DFT results

crystal & symmetry & case & theory & remark & result \\
\hline
amorphous In-Zn oxide (In:Zn = 1:3) & - & Zn atom (neighbours O at 1.79, 1.92 and 1.98 Å; nearest metal Zn at 2.58 Å; 2.53 Å from the defect) at an O vacancy (charge +2; the missing O was bonded to 4 Zn; nearest metals Zn at 2.4 Å, Zn at 2.5 Å, Zn at 2.5 Å, Zn at 2.6 Å and Zn at 2.8 Å) & r²SCAN & not checked against measurements; a learned potential made the glass; without the cell's charged background, about 0.2 eV higher per unit of positive charge; with the core hole its sign may differ & initial-state Zn 1s binding-energy shift (relative to its element's mean in the defect-free film) 0.79 eV; initial-state Zn 1s binding-energy shift (relative to the same atom without the defect) 1.16 eV \\
bare TiSi$_2$ (C54) (001) & - & reaction Ru(dmbd)(CO)3 → Ru(dmbd)(CO)2* + CO* (Ru(dmbd)(CO)3 = tricarbonyl(2,3-dimethylbutadiene)ruthenium), cell footprint 1.57 nm² & rev-vdW-DF2//r2SCAN+rVV10 & r2SCAN+rVV10 missed its lab check on barriers; other bonds change too; the slab has a lower form & activation barrier (from the adsorbed state) 0.46 eV; transition-state energy (relative to the separated reactants) -2.45 eV \\
bare TiN(100) & - & reaction SiMe2(tBu)(NMe2) → C8H20NSi* + H* (by C-H scission, with the H going to the surface's N; SiMe2(tBu)(NMe2) = (tert-butyl)(dimethylamino)dimethylsilane), 1.16 nm² cell, gas at 10 Pa & transition-state theory on rev-vdW-DF2//r2SCAN+rVV10 & this method missed its lab check on sticking probabilities; the product can fall back, so it assumes a further step that takes 1 s; with estimated vibrations & log10 of the net rate per site in s⁻¹, ignoring competing reactions (150 °C) -16.2; log10 of the net rate per site in s⁻¹, ignoring competing reactions (250 °C) -16.0; log10 of the net rate per site in s⁻¹, ignoring competing reactions (350 °C) -15.8; log10 of the net rate per site in s⁻¹, ignoring competing reactions (450 °C) -15.7 \\
wurtzite GaN with Zn on 8.33% of the cation sites and Ge on 8.33% of the cation sites & - & stress-free, one quasi-random Ga40Zn4Ge4N48 cell & HSE06 & not checked against measurements & static permittivity perpendicular to c (at fixed strain) 9.53; static permittivity along c (at fixed strain) 10.66 \\
gaseous AlH2(NHMe) & - & name: dihydrido(methylamido)aluminium & B2GP-PLYP-D3(BJ)//ωB97X-D3(BJ) & not checked against measurements & adiabatic ionization energy 8.65 eV \\
a-In–Ga–Zn–O with cation ratio In:Ga:Zn = 2:2:1 & - & In atom (bonded to 5 O; 2.81 Å from the defect) at interstitial H (charge +1; as a hydroxyl; nearest metals In at 2.6 Å, In at 2.8 Å, In at 2.9 Å, In at 3.0 Å and Ga at 3.1 Å) & r²SCAN & not checked against measurements; a learned potential made the glass; without the cell's charged background, about 0.2 eV higher per unit of positive charge; with the core hole its sign may differ & initial-state In 1s binding-energy shift (relative to its element's mean in the defect-free film) -0.17 eV; initial-state In 1s binding-energy shift (relative to the same atom without the defect) 0.17 eV \\
the reaction SiClOC(CH3)(CHC(CH3)(O))* → SiOC(CH3)(CHC(CH3)(O))* + Cl* on Co/Si-terminated CoSi(100) & - & - & rev-vdW-DF2 & not checked against measurements & reaction energy (each species adsorbed separately) 0.27 eV \\
OH-covered Cu$_2$O(100) (5.6 bridging OH per nm²), a model for native Cu oxide & - & reaction O-H* + MoCl5 → O-MoCl4* + HCl at a full inhibitor layer of ethanol (bound by EtOH + OH* → C2H5O* + H2O; 5.6 per nm²), less one molecule per cell,, in-plane cell area 1.43 nm², pressure of the gas 10 Pa & transition-state theory on rev-vdW-DF2//r2SCAN+rVV10 & not checked against measurements; an unconfirmed saddle; the separated products may be too high; with estimated vibrations & log10 of the net rate per site in s⁻¹, ignoring competing reactions (250 °C) 2.6; log10 of the net rate per site in s⁻¹, ignoring competing reactions (400 °C) 1.9; log10 of the net rate per site in s⁻¹, ignoring competing reactions (550 °C) 1.5 \\
Si$_2$N$_2$O & No. 36 & substitutional phosphorus on the silicon site ($\mathrm{P_{Si}}$), charge -2, spin 1/2, about C1 symmetry, nucleus: O with 1 Si at 1.62 Å and 1 P at 1.63 Å, 1.63 Å from the atom with the most spin & r2SCAN on HSE06 geometries & this charge is never the stable one & quadrupole coupling eQVzz/h of ¹⁷O -5.21 MHz; net spin on the atom (in its Voronoi cell) 0.062 electrons \\
wurtzite-phase ZnO(0001) ALD starting surface with 5.6 bridging hydroxyls (OH) per nm² & - & reaction O-H* + MoO2Cl2 → O-MoO2Cl* + HCl (first ligand exchange), cell cross-section 1.08 nm² parallel to the surface & transition-state theory on RPBE//r2SCAN+rVV10 & r2SCAN+rVV10 missed its lab check on barriers; a higher saddle may lie on the way; a more strongly bound state lies off this path; other bonds change too; the polar slab has an unscreened field; the products lie above the transition state & log10 of the rate constant of crossing the barrier in s⁻¹ (from the adsorbed state, 100 °C) 0.0; log10 of the rate constant of crossing the barrier in s⁻¹ (from the adsorbed state, 200 °C) 2.9; log10 of the rate constant of crossing the barrier in s⁻¹ (from the adsorbed state, 300 °C) 4.8; log10 of the rate constant of crossing the barrier in s⁻¹ (from the adsorbed state, 400 °C) 6.1 \\
adsorbate-free (111) surface of CoSi$_2$ with Si/Co/Si as its top three atomic layers & - & C atom (bonded to O and Co, and to Co of the surface) of intact adsorbed CoCp(CO)2, θ = 0.91 nm⁻² & RPBE ΔSCF on r2SCAN+rVV10 geometries & not checked against measurements; partly dissociated, with a bond stretched by over 18% & core-level C 1s binding-energy shift (relative to C bonded to O and Co in gaseous CoCp(CO)2, after adding the adsorbate-free surface's work function) -1.82 eV \\
H-covered 4H-SiC(000-1) & - & neutral Ga atom on Si's site, 0.98 nm² cell & r2SCAN+rVV10 & a state is metallic, and so sensitive to the k-mesh & change in the cell's outward dipole (with Ga in the second atomic layer, from the slab with Ga in the sixth atomic layer) -0.14 e Å; change in the cell's outward dipole (with Ga in the fourth atomic layer, from the slab with Ga in the sixth atomic layer) -0.05 e Å \\
gas-phase SbO$_2$Cl fragmenting into SbOCl and atomic oxygen & - & - & PBE0-D3(BJ)//ωB97X-D3(BJ) & not checked against measurements & bond dissociation energy at 0 K 2.09 eV \\
the gas-phase dissociative ionization e⁻ + CoOBr → CoO⁺ + Br + 2 e⁻ & - & - & B2GP-PLYP-D3(BJ)//ωB97X-D3(BJ) & not checked against measurements & thermochemical threshold energy at 0 K 12.23 eV \\
single Sn-for-Rh substitution 3.3 Å deep in Si-terminated RhSi(011) (MnP prototype) & - & shortest axis b, longest axis c & rev-vdW-DF2 & a whole plane shifted sideways, so it may depend on the slab's size & height of Sn above the clean surface's top atoms -3.11 Å; displacement of Sn from the lattice site 0.23 Å; distance from Sn to the nearest Si 2.66 Å; distance from Sn to the nearest Rh 2.74 Å; Bader charge of Sn 0.49 e; largest displacement of a host atom 0.54 Å \\
2H-WS2 (P63/mmc) with N on 1.56% of the S sites (5.7×10²⁰ cm⁻³) & - & bulk layered crystal, periodic array of neutral dopants, at the undoped r2SCAN+rVV10 lattice, no spin-orbit coupling & LAK on r2SCAN+rVV10 geometries & the same calculation in HSE06 missed its lab check; the mass is rough, as the band is strongly mixed & optical effective mass of the holes 0.876 m_e; unscreened plasma energy 0.951 eV \\